First-principles data

When electrons in TiS2 in P63mc is calculated with r2SCAN + spin-orbit coupling (remark: The undoped crystal's own electrons and holes change the coefficient by 10 μV/K or more up to 10¹⁹ per cm³ at 300 K, up to 10²⁰ at 600 K and up to 10²¹ at 900 K, and the second set's often at heavier doping and lower temperature too. Those values, of which some even have their sign reversed, hang on the gap, and on giving electrons and holes the same relaxation time. r2SCAN usually makes a gap too narrow. HSE06 gives these bands a gap of 0.68 eV), the Seebeck coefficient α for a doping density of 1e+18/cm³ at 900 K is 58 μV K⁻¹, the Seebeck coefficient α for a doping density of 1e+19/cm³ at 900 K is 47 μV K⁻¹, the Seebeck coefficient α for a doping density of 1e+20/cm³ at 900 K is -75 μV K⁻¹ and the Seebeck coefficient α for a doping density of 1e+21/cm³ at 900 K is -194 μV K⁻¹.

When positive charge carriers (holes) in La$_2$OS$_2$ in P2$_1$/c, No. 14 is calculated with HSE06 + spin-orbit coupling, the Seebeck coefficient α for a doping density of 1e+18/cm³ at 900 K is 700 μV K⁻¹, the Seebeck coefficient α for a doping density of 1e+19/cm³ at 900 K is 502 μV K⁻¹, the Seebeck coefficient α for a doping density of 1e+20/cm³ at 900 K is 305 μV K⁻¹ and the Seebeck coefficient α for a doping density of 1e+21/cm³ at 900 K is 121 μV K⁻¹.

We ran r2SCAN + spin-orbit coupling on positive charge carriers (holes) in PdK$_2$RbF$_5$ in P4/mbm, #127 (remark: The holes are so heavy that they may hop rather than move in bands, which the calculation assumes) and found that its Seebeck coefficient α for a doping density of 1e+18/cm³ at 900 K is 864 μV K⁻¹, its Seebeck coefficient α for a doping density of 1e+19/cm³ at 900 K is 667 μV K⁻¹, its Seebeck coefficient α for a doping density of 1e+20/cm³ at 900 K is 468 μV K⁻¹ and its Seebeck coefficient α for a doping density of 1e+21/cm³ at 900 K is 268 μV K⁻¹.

When electrons as charge carriers in PtGe$_2$Te$_2$Se$_2$ in C2/m, No. 12 is calculated with r2SCAN + spin-orbit coupling (remark: The undoped crystal's own electrons and holes change the coefficient by 10 μV/K or more up to 10¹⁸ per cm³ at 300 K, up to 10¹⁹ at 600 K and up to 10²⁰ at 900 K, and the second set's often at heavier doping and lower temperature too. Those values hang on the gap, and on giving electrons and holes the same relaxation time. r2SCAN usually makes a gap too narrow. HSE06 gives these bands a gap of 0.40 eV), the Seebeck coefficient α for a doping density of 1e+18/cm³ at 900 K is -29 μV K⁻¹, the Seebeck coefficient α for a doping density of 1e+19/cm³ at 900 K is -62 μV K⁻¹, the Seebeck coefficient α for a doping density of 1e+20/cm³ at 900 K is -201 μV K⁻¹ and the Seebeck coefficient α for a doping density of 1e+21/cm³ at 900 K is -116 μV K⁻¹.